DFT results

hexagonal La<sub>2</sub>O<sub>3</sub>, fluorine-vacancy pair (F<sub>O</sub>–V<sub>O</sub>), charge -1, spin 1, on the O site with 6 La at a mean 2.73 Å and the O site with 4 La at a mean 2.39 Å, about Cs symmetry, nucleus: La with 6 O at 2.41 to 3.04 Å, with the most spin; r²SCAN on HSE06 geometries (remark: hardly checked against measurements for such a metal; the orbital term is left out, and may be large; the isotropic part lacks core polarization); isotropic HFCC for lanthanum-139 210 MHz; b(¹³⁹La) (A∥ = a<sub>iso</sub> + 2b) 8.62 MHz
HfZrO4 [Pc], La on Zr's site next to La on Zr's site, polar orthorhombic phase, Hf and Zr in alternate (001) planes, charge -1, spin 1/2, about C1 symmetry, nucleus: La with 8 O at 2.30 to 2.85 Å, part of the defect, 2.3 Å from the atom with the most spin; DD-PBE0 on HSE06 geometries (remark: this charge is never the stable one; the isotropic part lacks core polarization); isotropic HFCC for lanthanum-139 102 MHz; b(¹³⁹La) (A∥ = a<sub>iso</sub> + 2b) 53.3 MHz
monoclinic HfO<sub>2</sub>, lanthanum-tungsten pair (La<sub>Hf</sub>–W<sub>Hf</sub>), charge 0, spin 1/2, about C1 symmetry, nucleus: La with 7 O at 2.25 to 2.44 Å, part of the defect, 3.36 Å from the atom with the most spin; HSE06 (remark: hardly checked against measurements for such a metal; the isotropic part lacks core polarization); isotropic HFCC for lanthanum-139 14.1 MHz; b(¹³⁹La) (A∥ = a<sub>iso</sub> + 2b) 1.36 MHz